Cd5S2Se2Te (I-4m2) | DFT-PBE | E_f -0.58 eV atom⁻¹
F4KMnNa (I4mm) | DFT-PBEsol | E_f -2.45 eV atom⁻¹
Ge4LaLiZn4 (P4mm) | MACE-MPA-0 (machine-learned potential) | E_f -0.26 eV atom⁻¹
GeSb2Te4 (I-4m2) | DFT-PBE (remark: doubtful: it includes the strain energy of another functional's geometry) | E_f 0.01 eV atom⁻¹; vs measured: GeSb2Te4 (phase not stated): formation enthalpy = -92 kJ/mol
Al6O (R-3m) | MACE-MPA-0 (machine-learned potential) | E_f -0.45 eV atom⁻¹
Bi5SbSe3Te3 (P3m1) | DFT (LDA) | E_f -0.25 eV atom⁻¹
CMo2N3Ti2 (P3m1) | MACE-MPA-0 (machine-learned potential) | E_f -0.76 eV atom⁻¹
BeP2Si (P-6m2) | optB88-vdW | E_f 0.42 eV atom⁻¹
ScInN2 (Cm) | DFT-PBE | E_f -0.79 eV atom⁻¹
AuGa3 (P6_3/mmc) | PBE+D3(BJ) | E_f -0.03 eV atom⁻¹
Ba2IrO6Ta (P4/mmm) | DFT-PBEsol | E_f -2.45 eV atom⁻¹
TiNiGeSi (Pmn21) | SevenNet-0 (machine-learned potential) | E_f -0.47 eV atom⁻¹
lanthanum yttrium oxide (LaYO3) (P3m1) | DFT-r2SCAN (remark: doubtful: it includes the strain energy of another functional's geometry) | E_f -3.72 eV atom⁻¹
Pb3SeTe2 (P-3m1) | AM05 | E_f -0.47 eV atom⁻¹
Fe2SSe (P-6m2) | r2SCAN+rVV10 | E_f -0.04 eV atom⁻¹
GaIn2P3 (I-4m2) | DFT-PBEsol | E_f -0.25 eV atom⁻¹